PBEsol ΔSCF on r2SCAN+rVV10 geometries predicts that a surface Ru atom (bonded to 2 H and 9 Ru; level with the adsorbate-free surface's top heavy atom) beside the adsorbed product of the step SiH2* → SiH* + H* (earlier: SiH4 dissociates at its bond to H, then the fragment gives H to the face) on bare Ru(0001) surface (adsorbed at an areal density of 0.99/nm²) (remark: its lab check passed, but had no case like this; one H had left the Si atom beforehand, which the equation doesn't show; the product may have lower forms) has a Ru 3d5/2 BE (vs. EF, one-point calibration to experiment) of 279.74 eV and a Ru 3d5/2 core-level shift with respect to the substrate line of -0.25 eV. PBEsol ΔSCF on r2SCAN+rVV10 geometries gives a surface Ru atom (bonded to 6 Al and 4 Ru, and to Cl of the adsorbate; 0.1 Å above the adsorbate-free surface's top heavy atom; one of 4 alike) beside reacted Cl2 (split into 2 × Cl (on Al and Ru)) on bare RuAl(110) (coverage 1.00 per nm²) (remark: its lab check passed, but had no case like this; its calibration, in a metal, may not carry over; other products may be lower) a Ru 3d5/2 BE (vs. EF, one-point calibration to experiment) of 278.68 eV.